Computed values

| compound | symmetry | system | theory | remark | result |
|---|---|---|---|---|---|
| trigonal HfSSe | P3m1 | neutral interstitial S (S_i), supercell size: 27 atoms | optB86b-vdW | - | theoretical largest spacing between adjacent energy levels near the Fermi level 0.616 eV; theoretical energy separation between the highest filled and lowest empty states 0.616 eV |
| monoclinic YSc4InN6 | Cm | Hf-on-Sc substitution (Hf_Sc) (site 3 of 4), on 1 of 8 sublattice sites | PBE | - | theoretical largest spacing between adjacent energy levels near the Fermi level 0.666 eV; theoretical energy separation between the highest filled and lowest empty states 0.000 eV |
| trigonal Mg4AsCl5 | P31m | Br-on-Cl substitution (Br_Cl) (site 2 of 2), on 1 of 15 sublattice sites | PBE0@PBE | - | theoretical largest spacing between adjacent energy levels near the Fermi level 4.238 eV; theoretical energy separation between the highest filled and lowest empty states 4.238 eV |
| silicon phosphide (SiP) | - | neutral Si on the P site (Si_P) (site 1 of 3) in a sheet, supercell size: 36 atoms | HSE06@PBE | doubtful | theoretical largest spacing between adjacent energy levels near the Fermi level 1.339 eV |